First-principles data

cubic MgY3C (#221), neutral Mg vacancy (V_Mg), 40 atoms per supercell by r²SCAN → density of states within about 0.4 eV of the Fermi level 0.833 states/eV per atom
B2 rhodium aluminide by DFT-LDA → density of states within about 0.4 eV of the Fermi level 0.312 states/eV per atom
orthorhombic nickel bismuthide (#63) by GGA-PBEsol → density of states within about 0.4 eV of the Fermi level 0.632 states/eV per atom
Y2HfZrN4 (P2/m), neutral Hf-on-Y antisite (site 2 of 2), 32-atom cell by GGA-PBEsol → density of states within about 0.4 eV of the Fermi level 0.246 states/eV per atom